DFT results

compound; symmetry; theory; intrinsic thermopower at 900 K [μV/K]
Ga2SnSe4; #66; HSE06 + SOC; 56